Calculated properties

intermetallic Co$_2$PdAl$_3$ [P-3m1, No. 164]
functional: DFT (LDA)
remark: doubtful
energy of formation: -0.67 eV/atom

ordered Ge$_{1.5}$Si$_{1.5}$C [Cm, No. 8]
functional: PET-OMat-S (machine-learned potential)
lowest optical phonon at the zone centre (negative if imaginary): 95.54 cm⁻¹